r2SCAN+rVV10 shifted to the HSE06 gap predicts that KSbBr₆ in P4₂/m, #84 has a refractive index extrapolated to infinite wavelength of 1.99, a high-frequency dielectric constant ε∞ of 3.96, a refractive index at a wavelength of 589 nm of 2.23, a birefringence in the long-wavelength limit of 0.026, a 589 nm birefringence of 0.048 and a direct absorption edge (α = 1 μm⁻¹) of 2.31 eV.